Simulation summary

Σ5(310) grain boundary in tungsten with oxygen segregated to interstitial site 1 by r2SCAN (our DFT code, on a learned potential's structure, mesh ang: 24, spin orbit: True) → E_seg per defect -3.44 eV
Ru (10-12) grain boundary with C at interstitial site 1 by LDA (Quantum ESPRESSO, on a learned potential's structure) → E_seg per defect -0.14 eV, GB energy 0.96 J m-2
Σ = 9 (114) CSL boundary in cobalt (second configuration) doped interstitially with C at both site 1 and site 3 by r2SCAN (our DFT code, mesh ang: 32) → E_seg per defect -0.8 eV, GB energy 0.21 J m-2
Σ13(510) molybdenum grain boundary decorated with one oxygen atom in each of interstitial voids 1 and 2 by DFT (r2SCAN) → E_seg per defect -2.49 eV, excess free volume 0.653 Å